Computed values

## SrCaO2 [R-3m, #166], (11-20)-plane biaxial strain: -4.5%, cell clamped out of plane
GGA-PBEsol results
energy difference ΔE with respect to the unstrained lattice: 55.61 meV/atom
avg. in-plane stress (+ = tension): -14.10 GPa

## Cs3K2AuSb2 [R-3m], +2.4% biaxial strain in the (0001) plane, other dimensions held
GGA-PBEsol results
min. optical phonon freq. at Γ (imag. as negative): 30.38 cm^-1
mean clamped-ion dielectric constant: 7.405
zero-frequency electronic refractive index (directional average): 2.721

## B7NP6 [I-4m2, #119], uniaxial [001] strain of -3.6%
GGA-PBEsol results
cell volume per atom: 10.5 Å^3/atom

## Hg2Be3S2Te3 [Imm2, #44]
BEEF-vdW results
N(E) within ~0.2 eV of EF: 0.058 states/eV per atom

## YScTa [I4mm, #107]
GGA-PBEsol results
N(E) within ~0.2 eV of EF: 1.181 states/eV per atom
average Fermi velocity: 2.712 10⁵ m/s
GH: 29.39 GPa
E_Hill: 77.15 GPa
elastic stiffness coefficient c11: 142.8 GPa
elastic stiffness coefficient c12: 16.78 GPa

## PbZnHg2S4 [I-42m]
GLLB-SC results
reciprocal of the direction-averaged inverse hole effective mass: 0.778 m0

## Ti2Hf3CN4 [P-6m2, #187]
r²SCAN results
cell volume per atom: 11.3 Å^3/atom

## Zn6Te5S [Cm, #8], +2% biaxial strain parallel to (001)
rVV10 results
remark: doubtful: the gap is so narrow that the bands may be crossed or inverted
calculated direct gap Eg,dir: 0.134 eV

## BaBiO2I [I4mm], +6.75% shear strain between [100] and [001]
r²SCAN results
average nearest-neighbor distance: 2.579 Å
shortest bond length from Bi to its first coordination sphere: 2.228 Å
longest Bi–neighbour distance in the first coordination sphere: 2.303 Å

## Ca2PI [R3m, #160]
r2SCAN+D3(BJ) results
calculated band gap: 2.06 eV

## SiSn [I212121, #24]
HSE06 results
calculated band gap: 0.75 eV

## BeZnGe2N4 [I-4, #82], at 3 GPa
r²SCAN results
calculated direct gap Eg,dir: 2.993 eV